Computed values

Calculations on Ca2SbNbTe6 (P-3m1, trigonal) with PET-OMat-S (machine-learned potential) yield an energy of formation of -0.45 eV per atom.
Calculations on Nb5P6 (P63/mcm, hexagonal) (-0.75% biaxial strain in the (0001) plane) with PET-MAD-S 1.6 (machine-learned potential) yield an energy relative to the unstrained cell of 1.154 meV/atom and a mean in-plane stress, positive in tension of -1.466 GPa.